First-principles data

rVV10 predicts that TiSn2NbSe8 in P3m1 (with the lattice vectors of TiSn2NbS8) has an elastic constant C33 of 106.9 GPa, an elastic constant C44 of 23.82 GPa and a Poisson's ratio (Hill average) of 0.311.
EAM (force field) gives Ni2Co3Pd2 in C2/m a lowest optical phonon at the zone centre (negative if imaginary) of 113.8 cm⁻¹.